Simulation summary

HfSnSO<sub>3</sub> [Cm]
functional: DFT-r2SCAN
m<sub>e</sub>*: 0.43 m_0

ZrGeSi<sub>4</sub>O<sub>12</sub> [C222]
functional: DFT-r2SCAN
m<sub>e</sub>*: 0.60 m_0

matlockite-type BaFCl [P4/nmm]
functional: PBE+D3
m<sub>e</sub>*: 0.56 m_0

Zn<sub>3</sub>SeTe<sub>2</sub> [P3m1]
functional: DFT-r2SCAN
m<sub>e</sub>*: 0.13 m_0

MgCdZn<sub>6</sub>O<sub>8</sub> [Cm]
functional: DFT (LDA)
m<sub>e</sub>*: 0.17 m_0

Sn3PtSe2S6 [R-3m]
functional: DFT-PBEsol
m<sub>e</sub>*: 0.69 m_0

PbCd<sub>5</sub>S<sub>5</sub>Te [Cm]
functional: DFT-PBE
m<sub>e</sub>*: 0.35 m_0

γ-InSe, 2D slab, 1-layer-thick film
functional: DFT (LDA)
m<sub>e</sub>*: 0.16 m_0

HfZr<sub>2</sub>O<sub>6</sub> [C2]
functional: MS2
m<sub>e</sub>*: 0.63 m_0

AuI [P4<sub>2</sub>/ncm], 2D slab, thickness of 3 layers
functional: rVV10
m<sub>e</sub>*: 0.64 m_0

YAl<sub>3</sub>P<sub>2</sub>N<sub>2</sub> [Cm]
functional: SCAN
m<sub>e</sub>*: 0.37 m_0

HfSnGeSiO<sub>8</sub> [Imm2]
functional: DFT-PBEsol
m<sub>e</sub>*: 0.30 m_0

In<sub>2</sub>Al<sub>2</sub>As<sub>2</sub>SbP [Pm]
functional: DFT (LDA)
m<sub>e</sub>*: 0.07 m_0

In<sub>6</sub>Te<sub>2</sub>Se<sub>3</sub>S [Cm]
functional: PBE+D3(BJ)
m<sub>e</sub>*: 0.08 m_0

SnSiGeO<sub>6</sub> [P1]
functional: DFT-r2SCAN
m<sub>e</sub>*: 0.48 m_0

TiSiC2 [P3m1]
functional: revPBE
m<sub>e</sub>*: 0.69 m_0

CuI [P3m1]
functional: PBE+D3(BJ)
m<sub>e</sub>*: 0.21 m_0
measured: CuI (F-43m): electron mass 0.3 m_e (from emission band temperature shift, exciton-electron collision emission)

CdGeBrCl<sub>5</sub>, 2D slab
functional: DFT-PBE
m<sub>e</sub>*: 2.48 m_0

CaSc<sub>2</sub>CO<sub>2</sub> [I4/mmm]
functional: DFT-r2SCAN
remark: doubtful
m<sub>e</sub>*: 0.32 m_0

Sc<sub>2</sub>TaNbO<sub>8</sub> [C2]
functional: DFT (LDA)
m<sub>e</sub>*: 2.75 m_0

SnGeSi<sub>2</sub>O<sub>8</sub> [C2]
functional: PBE+D3(BJ)
m<sub>e</sub>*: 0.61 m_0

SnGeBi4Te8 [C2/m]
functional: r2SCAN+rVV10
m<sub>e</sub>*: 0.14 m_0

LiO<sub>4</sub>I [I4<sub>1</sub>/a], 2D slab, thickness of 4 layers
functional: PBE+D3(BJ)
m<sub>e</sub>*: 0.72 m_0

3R-MoS2 [R3m], sheet, 3 layers
functional: r2SCAN+rVV10
remark: doubtful
m<sub>e</sub>*: 0.73 m_0